Computed values

We ran HSE06 on CsMoF4 (#14) and found that its calculated minimum vertical gap between the valence and conduction bands is 3.70 eV.
When Sr2ZnRhO6 (#148) is calculated with r²SCAN, the calculated minimum vertical gap between the valence and conduction bands is 0.46 eV.
When Rb3CeAc2S6 (#12) is calculated with r²SCAN+rVV10, the calculated minimum vertical gap between the valence and conduction bands is 1.05 eV and the calculated band gap including spin-orbit coupling is 1.01 eV.
We ran HSE06 on K3Mg2NpS6 (#12) and found that its calculated minimum vertical gap between the valence and conduction bands is 2.06 eV.
We ran HSE06 on C12H20O4 (#4) and found that its calculated minimum vertical gap between the valence and conduction bands is 6.67 eV and its calculated band gap including spin-orbit coupling is 6.58 eV.
We ran HSE06 on FrCmSe4 (#125) and found that its calculated minimum vertical gap between the valence and conduction bands is 1.93 eV and its calculated band gap including spin-orbit coupling is 1.33 eV.
When Fr2KYAt6 (#225) is calculated with r²SCAN+rVV10, the calculated minimum vertical gap between the valence and conduction bands is 3.20 eV, the calculated band gap including spin-orbit coupling is 2.56 eV and the calculated spin-orbit-corrected direct band-gap energy is 2.56 eV.
When NaGdMo2O8 (#82) is calculated with HSE06, the calculated minimum vertical gap between the valence and conduction bands is 4.73 eV.
When SrCaMgAs2 (#36) is calculated with HSE06, the calculated minimum vertical gap between the valence and conduction bands is 1.84 eV and the calculated band gap including spin-orbit coupling is 1.49 eV.
When Cs6MgCl8 (#225) is calculated with HSE06, the calculated minimum vertical gap between the valence and conduction bands is 5.54 eV and the calculated band gap including spin-orbit coupling is 5.43 eV.
When Ga2ZrCl6 (P21/c) is calculated with r²SCAN+rVV10, the calculated minimum vertical gap between the valence and conduction bands is 2.79 eV.
We ran HSE06 on BiGeSbO6 (P-31c) and found that its calculated minimum vertical gap between the valence and conduction bands is 4.17 eV, its calculated band gap including spin-orbit coupling is 3.18 eV and its calculated spin-orbit-corrected direct band-gap energy is 3.50 eV.
When Ba2SrAs2 (#164) is calculated with HSE06, the calculated minimum vertical gap between the valence and conduction bands is 1.21 eV and the calculated band gap including spin-orbit coupling is 0.90 eV.
When C4H5NO2S2 (#19) is calculated with r²SCAN+rVV10, the calculated minimum vertical gap between the valence and conduction bands is 3.15 eV.
We ran HSE06 on Mn4SiO4(TeO3)Br2 (P21/m) and found that its calculated minimum vertical gap between the valence and conduction bands is 3.80 eV and its calculated band gap including spin-orbit coupling is 3.73 eV.
We ran HSE06 on Ce2US6 (#71) and found that its calculated minimum vertical gap between the valence and conduction bands is 1.37 eV.
When CsHgF6 (#12) is calculated with HSE06, the calculated minimum vertical gap between the valence and conduction bands is 1.71 eV and the calculated band gap including spin-orbit coupling is 1.62 eV.
When C16H14O4 (#2) is calculated with HSE06, the calculated minimum vertical gap between the valence and conduction bands is 2.78 eV and the calculated band gap including spin-orbit coupling is 2.78 eV.
We ran HSE06 on Ca5Al2As6 (#55) and found that its calculated minimum vertical gap between the valence and conduction bands is 0.95 eV and its calculated band gap including spin-orbit coupling is 0.94 eV.
We ran HSE06 on Ca3PbTi4O12 (#6) and found that its calculated minimum vertical gap between the valence and conduction bands is 3.06 eV, its calculated band gap including spin-orbit coupling is 2.99 eV and its calculated spin-orbit-corrected direct band-gap energy is 3.03 eV.
When C22H16N2O (#1) is calculated with r²SCAN+rVV10, the calculated minimum vertical gap between the valence and conduction bands is 2.71 eV.
When Ac2ScGaO6 (#225) is calculated with HSE06, the calculated minimum vertical gap between the valence and conduction bands is 5.24 eV, the calculated band gap including spin-orbit coupling is 5.18 eV and the calculated spin-orbit-corrected direct band-gap energy is 5.18 eV.
When SrCuSbSe3 (#11) is calculated with HSE06, the calculated minimum vertical gap between the valence and conduction bands is 1.44 eV, the calculated band gap including spin-orbit coupling is 1.29 eV and the calculated spin-orbit-corrected direct band-gap energy is 1.32 eV.
We ran r²SCAN+rVV10 on PbThI6 (#163) and found that its calculated minimum vertical gap between the valence and conduction bands is 2.86 eV and its calculated band gap including spin-orbit coupling is 2.07 eV.